Calculated properties

formula, space group, case, functional, result
MgYPd4Sn2, R-3m, -, r2SCAN+D3(BJ)-ATM, density of states within about 0.2 eV of the Fermi level 0.394 states/eV per atom
trigonal La₂Fe₃, "P-3m1, #164", "(10-10) surface plane, 7.0 Å film", HISS, density of states within about 0.2 eV of the Fermi level 0.427 states/eV per atom; spin polarisation near the Fermi level -0.20 %; largest spin moment on one atom 2.815 μB
tetragonal Ta₃Ni₂, "I4/mmm, #139", "(110) surface plane, 8.9 Å film", r²SCAN, density of states within about 0.2 eV of the Fermi level 1.028 states/eV per atom
GdHg, Pm-3m, -, GGA-PBEsol, density of states within about 0.2 eV of the Fermi level 1.264 states/eV per atom; mean Fermi velocity 2.874 10⁵ m/s; spin polarisation near the Fermi level 23.17 %; largest spin moment on one atom 7.223 μB